Computed values

Formula; Symmetry; System; Method; Remark; Result
Co₄HfSi₄Ti; Cmmm, no. 65; -; DFT-PBEsol; -; "density of states within about 0.2 eV of the Fermi energy 0.523 states/eV per atom; VRH shear modulus G 108.3 GPa; Young's modulus E in the Hill approximation 275.5 GPa; Voigt-Reuss-Hill Poisson ratio ν_VRH 0.271; polycrystalline longitudinal sound velocity 6.788 km s⁻¹; shear sound speed (polycrystalline) 3.803 km s⁻¹"
LaAuSi; Pmmm; -; DFT-r2SCAN; -; "density of states within about 0.2 eV of the Fermi energy 0.427 states/eV per atom; direction-averaged Drude plasma frequency 3.347 eV; orientation-averaged ρλ product 23.62 10⁻¹⁶ Ω m²"
PbSc; Cmcm, no. 63; -; r2SCAN+SOC; -; "density of states within about 0.2 eV of the Fermi energy 0.571 states/eV per atom; average v_F 4.339 10⁵ m/s"
ScHfMo4; F-43m; at 5 GPa; DFT-HSE06; -; density of states within about 0.2 eV of the Fermi energy 0.575 states/eV per atom
CaLaRu₂Sn₂; P4mm, no. 99; under biaxial strain of +3% in the (001) plane; DFT-r2SCAN; -; "density of states within about 0.2 eV of the Fermi energy 0.552 states/eV per atom; E(ε) − E(0) 24.15 meV per atom; average in-plane normal stress (+ tensile, − compressive) 5.100 GPa"
CrFeV₄; P4/mmm, no. 123; +2% (001) biaxial strain, out-of-plane dimension fixed; WC; -; density of states within about 0.2 eV of the Fermi energy 0.751 states/eV per atom
C₂Ge₂Mo₃Ti; P3m1, no. 156; in the Nb₃TiC₂Ge₂ lattice; DFT-PBEsol; doubtful; density of states within about 0.2 eV of the Fermi energy 0.459 states/eV per atom
As₄Mo₂TaW; Pmm2, no. 25; -; vdW-DF-cx; -; density of states within about 0.2 eV of the Fermi energy 0.527 states/eV per atom
MoTa₂W; Fm-3m, no. 225; -; OFR2; doubtful; "density of states within about 0.2 eV of the Fermi energy 0.723 states/eV per atom; average v_F 6.646 10⁵ m/s"
Bi₂Zr₃; R-3m, no. 166; in the Ti₃Bi₂ lattice; DFT-HSE06; -; density of states within about 0.2 eV of the Fermi energy 0.337 states/eV per atom
Zr3Sn; P63/mmc; -; PBEsol+SOC; -; density of states within about 0.2 eV of the Fermi energy 0.862 states/eV per atom
Pt3Cu; I4/mmm; -; SOGGA; -; "density of states within about 0.2 eV of the Fermi energy 1.213 states/eV per atom; direction-averaged Drude plasma frequency 4.940 eV; bare in-plane plasma frequency ω_p,ab 5.195 eV; intraband plasma energy for polarisation parallel to the c axis 4.388 eV; orientation-averaged ρλ product 7.609 10⁻¹⁶ Ω m²; in-plane ρλ product 6.920 10⁻¹⁶ Ω m²"
PtPd2Cd; P4/mmm; -; DFT-r2SCAN; -; density of states within about 0.2 eV of the Fermi energy 0.832 states/eV per atom
Ba₂SrZn₂; P-3m1, no. 164; -; DFT-PBEsol; -; "density of states within about 0.2 eV of the Fermi energy 1.166 states/eV per atom; VRH shear modulus G 9.55 GPa; Young's modulus E in the Hill approximation 24.24 GPa; single-crystal elastic constant C11 30.51 GPa; single-crystal elastic constant C12 12.29 GPa; single-crystal elastic constant C13 11.80 GPa"
BaGeZn; P6₃/mmc, no. 194; -; BEEF-vdW; -; density of states within about 0.2 eV of the Fermi energy 0.217 states/eV per atom
RuTi₂; Cmcm, no. 63; -; DFT-r2SCAN; -; "density of states within about 0.2 eV of the Fermi energy 0.725 states/eV per atom; orientation-averaged ρλ product 12.18 10⁻¹⁶ Ω m²; total energy with respect to the P4/mmm structure -28.92 meV per atom"
Pd2AgAu; P2/m; -; r2SCAN+SOC; -; density of states within about 0.2 eV of the Fermi energy 0.537 states/eV per atom
HfTiIr2Ag2Ga2; P-4m2; -; DFT-r2SCAN; -; density of states within about 0.2 eV of the Fermi energy 0.638 states/eV per atom
Zn2BiS; R-3m; -; DFT-HSE06; -; "density of states within about 0.2 eV of the Fermi energy 0.209 states/eV per atom; average v_F 9.996 10⁵ m/s"
BaRuIrAs2; I-4m2; -; DFT (LDA); -; density of states within about 0.2 eV of the Fermi energy 0.479 states/eV per atom
NbCu; P4/mmm; -; DFT-HSE06; -; "density of states within about 0.2 eV of the Fermi energy 0.738 states/eV per atom; average v_F 5.397 10⁵ m/s"
orthorhombic GePt; -; under biaxial strain of -1.5% in the (001) plane; r2SCAN+D3(BJ)-ATM; -; "density of states within about 0.2 eV of the Fermi energy 0.250 states/eV per atom; E(ε) − E(0) 5.907 meV per atom; average in-plane normal stress (+ tensile, − compressive) -3.852 GPa"
NdNiSi3; I4mm; -; PBEsol+U; -; "density of states within about 0.2 eV of the Fermi energy 0.260 states/eV per atom; spin polarization ratio near the Fermi energy 4.96 %; maximum atom-resolved spin moment 2.875 Bohr magnetons"
SSc₂; P6₃/mmc, no. 194; -; DFT (LDA); -; density of states within about 0.2 eV of the Fermi energy 1.670 states/eV per atom
Cu₃Si₂; R-3m, no. 166; +3.38% shear, axes [0001] and [1-100]; vdW-DF2; -; "density of states within about 0.2 eV of the Fermi energy 0.312 states/eV per atom; E(ε) − E(0) 1.962 meV per atom; σ_shear 1.347 GPa"
BaZnIn2Ge; Imm2; -; DFT-HSE06; -; density of states within about 0.2 eV of the Fermi energy 0.203 states/eV per atom
V3Ag; Cmmm; -; DFT-HSE06; -; "density of states within about 0.2 eV of the Fermi energy 0.762 states/eV per atom; average v_F 3.831 10⁵ m/s; VRH shear modulus G 46.91 GPa; Young's modulus E in the Hill approximation 128.7 GPa; Voigt-Reuss-Hill Poisson ratio ν_VRH 0.372; polycrystalline longitudinal sound velocity 5.482 km s⁻¹"
GeSiTa; P3₂12, no. 153; -; DFT-PBEsol; -; density of states within about 0.2 eV of the Fermi energy 0.357 states/eV per atom
Fe₆SiZn; P4/mmm, no. 123; in the Fe₆SnSi lattice; PBEsol+SOC; -; "density of states within about 0.2 eV of the Fermi energy 0.886 states/eV per atom; maximum atom-resolved spin moment 2.457 Bohr magnetons; largest single-atom μ_orb (magnitude) 0.065 Bohr magnetons"
Cd₂Se₃Sn₂Te; Pm, no. 6; in the Zn₂Cd₂Se₃Te lattice; DFT-PBEsol; -; density of states within about 0.2 eV of the Fermi energy 0.082 states/eV per atom
V2IrC; R3m; -; SOGGA; -; "density of states within about 0.2 eV of the Fermi energy 0.569 states/eV per atom; average v_F 3.118 10⁵ m/s"
Al₂As₂InN; Cm, no. 8; 12 GPa; r2SCAN-L; -; density of states within about 0.2 eV of the Fermi energy 0.070 states/eV per atom